At the HSE06 level, TlSbO2 (C2/c) shows a computed min. direct gap of 2.91 eV, a bandgap calculated with spin–orbit coupling (SOC) of 1.73 eV and a computed min. direct gap (incl. SOC) of 2.86 eV.

At the HSE06 level, the calcium tin sulfide Ca2SnS4 (#55) shows a computed min. direct gap of 1.81 eV, a bandgap calculated with spin–orbit coupling (SOC) of 1.70 eV and a computed min. direct gap (incl. SOC) of 1.81 eV. Experimentally, Ca2SnS4 (orthorhombic) has a band gap of 2.32 eV.

At the HSE06 level, Ba2Sr(BO3)2 (#166) shows a computed min. direct gap of 5.21 eV and a bandgap calculated with spin–orbit coupling (SOC) of 5.21 eV.

At the HSE06 level, KO3 (potassium ozonide) (#140) shows a computed min. direct gap of 3.38 eV.